Simulation summary

Formula	Symmetry	Theory	Remark	Result
Ca3BiP	Pnma	r²SCAN shifted to the HSE06 gap with spin–orbit coupling	-	calculated absorption onset relative to the band gap 0.13 eV; absorption threshold for vertical transitions at α = 10 μm⁻¹ 1.91 eV; α_dir(589 nm) 22 per μm; ideal solar cell efficiency η (thickness L = 0.5 μm, direct absorption) 29.7 %
CaPdO3	Cmcm	r²SCAN shifted to the HSE06 gap	-	calculated absorption onset relative to the band gap 0.29 eV; absorption threshold for vertical transitions at α = 10 μm⁻¹ 3.05 eV; α_dir(589 nm) 0.00 per μm; ideal solar cell efficiency η (thickness L = 0.5 μm, direct absorption) 6.9 %
3R-WSe2	R3m	r²SCAN+rVV10 shifted to the HSE06 gap	-	calculated absorption onset relative to the band gap 0.49 eV; absorption threshold for vertical transitions at α = 10 μm⁻¹ 2.04 eV; α_dir(589 nm) 13 per μm; ideal solar cell efficiency η (thickness L = 0.5 μm, direct absorption) 15.8 %
Mn2Sn3O8	C2/m	r²SCAN+U shifted to the HSE06 gap	-	calculated absorption onset relative to the band gap 1.09 eV; absorption threshold for vertical transitions at α = 10 μm⁻¹ 5.07 eV; α_dir(589 nm) 0.00 per μm; ideal solar cell efficiency η (thickness L = 0.5 μm, direct absorption) 3.5 %
SrAg3F6	Cmmm	r²SCAN shifted to the HSE06 gap	-	calculated absorption onset relative to the band gap 0.00 eV; absorption threshold for vertical transitions at α = 10 μm⁻¹ 1.48 eV; ideal solar cell efficiency η (thickness L = 0.5 μm, direct absorption) 30.2 %
LiScPu2O8	Cmmm	r²SCAN shifted to the HSE06 gap	-	calculated absorption onset relative to the band gap 0.04 eV; absorption threshold for vertical transitions at α = 10 μm⁻¹ 2.37 eV; α_dir(589 nm) 0.00 per μm; ideal solar cell efficiency η (thickness L = 0.5 μm, direct absorption) 14.8 %
C4HClN2S2	P2_1/c	r²SCAN+rVV10 shifted to the HSE06 gap	-	calculated absorption onset relative to the band gap 0.01 eV; absorption threshold for vertical transitions at α = 10 μm⁻¹ 2.44 eV; α_dir(589 nm) 0.00 per μm; ideal solar cell efficiency η (thickness L = 0.5 μm, direct absorption) 15.4 %
Tl3Tm3US8	R-3m	r²SCAN+rVV10 shifted to the HSE06 gap	4f levels left out	calculated absorption onset relative to the band gap 0.02 eV; absorption threshold for vertical transitions at α = 10 μm⁻¹ 4.26 eV; α_dir(589 nm) 1.1 per μm; ideal solar cell efficiency η (thickness L = 0.5 μm, direct absorption) 15.3 %
Na3Pu4O12	P-1	r²SCAN shifted to the HSE06 gap	-	calculated absorption onset relative to the band gap 0.19 eV; absorption threshold for vertical transitions at α = 10 μm⁻¹ 2.95 eV; α_dir(589 nm) 0.00 per μm; ideal solar cell efficiency η (thickness L = 0.5 μm, direct absorption) 14.8 %
KAg2(SeO3)2	P-1	r²SCAN shifted to the HSE06 gap	-	calculated absorption onset relative to the band gap 0.00 eV; absorption threshold for vertical transitions at α = 10 μm⁻¹ 0.92 eV; α_dir(589 nm) 19 per μm; ideal solar cell efficiency η (thickness L = 0.5 μm, direct absorption) 29.4 %
In2GeI8	C2/m	r²SCAN+rVV10 shifted to the HSE06 gap	-	calculated absorption onset relative to the band gap 0.34 eV; absorption threshold for vertical transitions at α = 10 μm⁻¹ 3.36 eV; α_dir(589 nm) 0.00 per μm; ideal solar cell efficiency η (thickness L = 0.5 μm, direct absorption) 8.9 %
KTl2UCl6	C2/m	r²SCAN+U shifted to the HSE06 gap	-	calculated absorption onset relative to the band gap 0.82 eV; absorption threshold for vertical transitions at α = 10 μm⁻¹ 5.74 eV; α_dir(589 nm) 0.030 per μm; ideal solar cell efficiency η (thickness L = 0.5 μm, direct absorption) 7.0 %
Rb2PtI4Br2	I4/mmm	r²SCAN+rVV10 shifted to the HSE06 gap	-	calculated absorption onset relative to the band gap 0.81 eV; absorption threshold for vertical transitions at α = 10 μm⁻¹ 2.27 eV; α_dir(589 nm) 4.6 per μm; ideal solar cell efficiency η (thickness L = 0.5 μm, direct absorption) 12.3 %
TlAcI	R-3m	r²SCAN shifted to the HSE06 gap with spin–orbit coupling	-	calculated absorption onset relative to the band gap 0.23 eV; absorption threshold for vertical transitions at α = 10 μm⁻¹ 1.37 eV; α_dir(589 nm) 37 per μm; ideal solar cell efficiency η (thickness L = 0.5 μm, direct absorption) 12.6 %
apatite-type Pb5(PO4)3I	-	r²SCAN shifted to the HSE06 gap with spin–orbit coupling	-	calculated absorption onset relative to the band gap 0.92 eV; absorption threshold for vertical transitions at α = 10 μm⁻¹ 3.87 eV; α_dir(589 nm) 0.00 per μm; ideal solar cell efficiency η (thickness L = 0.5 μm, direct absorption) 1.2 %
CeHO	R-3m	r²SCAN shifted to the HSE06 gap	-	calculated absorption onset relative to the band gap 0.03 eV; absorption threshold for vertical transitions at α = 10 μm⁻¹ 2.55 eV; α_dir(589 nm) 0.00 per μm; ideal solar cell efficiency η (thickness L = 0.5 μm, direct absorption) 12.1 %